Calculated properties

DFT (PBEsol) predicts that Ta4Ru5Al (P4/mmm) has a density of electronic states g(E) within roughly 0.2 eV on either side of the Fermi level of 0.762 states/eV per atom.
hybrid DFT (HSE06) predicts that Pd7Al3 (C2/m) (-2.4% biaxial strain in the (010) plane, other dimensions held) has a density of electronic states g(E) within roughly 0.2 eV on either side of the Fermi level of 0.223 states/eV per atom, a strain energy of 20.28 meV/atom and an average in-plane stress (tensile positive) of -9.938 GPa.
DFT (PBEsol) gives URuAl5 (P4/mmm) (remark: not the ground state) a density of electronic states g(E) within roughly 0.2 eV on either side of the Fermi level of 0.866 states/eV per atom, an electron spin polarization in an energy window around EF of 17.09 %, a VRH shear modulus G of 76.96 GPa, a Hill-averaged Young's modulus of 188.4 GPa, a stiffness matrix element C11 of 213.1 GPa and a stiffness matrix element C12 of 43.46 GPa.
DFT (PBEsol) gives Co4ZnSi3 (R3) (-1.6% biaxial strain in the (0001) plane) a density of electronic states g(E) within roughly 0.2 eV on either side of the Fermi level of 0.723 states/eV per atom, an electron spin polarization in an energy window around EF of -10.97 %, a largest atomic spin magnetic moment of 0.354 Bohr magnetons, a strain energy of 7.306 meV/atom and an average in-plane stress (tensile positive) of -6.412 GPa.
HISS predicts that Ni3CuAl2 (P3m1) (+2.4% biaxial strain in the (11-20) plane, other dimensions held) has a density of electronic states g(E) within roughly 0.2 eV on either side of the Fermi level of 0.368 states/eV per atom, a strain energy of 14.43 meV/atom and an average in-plane stress (tensile positive) of 7.526 GPa.
AM05 gives orthorhombic PdGe a density of electronic states g(E) within roughly 0.2 eV on either side of the Fermi level of 0.247 states/eV per atom.
r2SCAN+SOC predicts that Pt2Li (Fd-3m) has a density of electronic states g(E) within roughly 0.2 eV on either side of the Fermi level of 0.408 states/eV per atom.
DFT (r2SCAN) predicts that Pt6SiSb (P4/mmm) has a density of electronic states g(E) within roughly 0.2 eV on either side of the Fermi level of 0.582 states/eV per atom.
WC predicts that Ti5In4Ge (P4/mmm) has a density of electronic states g(E) within roughly 0.2 eV on either side of the Fermi level of 0.791 states/eV per atom.
DFT (LDA) predicts that full-Heusler ZrCo2Ga (Fm-3m) (+1% biaxial strain in the (001) plane) has a density of electronic states g(E) within roughly 0.2 eV on either side of the Fermi level of 0.738 states/eV per atom, an average vF of 2.546 10⁵ m/s, an electron spin polarization in an energy window around EF of 20.08 %, a largest atomic spin magnetic moment of 0.378 Bohr magnetons, a spin-orbit-induced magnetic anisotropy energy (positive for an easy axis) of -0.011 meV/atom and a MAE density (easy axis if positive) of -0.140 MJ/m³.
DFT (r2SCAN) predicts that LiScPdNi (F-43m) has a density of electronic states g(E) within roughly 0.2 eV on either side of the Fermi level of 0.497 states/eV per atom and an average vF of 4.970 10⁵ m/s.
DFT (PBEsol) gives Y4CuZn (P4/mmm) (on the lattice of Y4AgZn) a density of electronic states g(E) within roughly 0.2 eV on either side of the Fermi level of 1.355 states/eV per atom.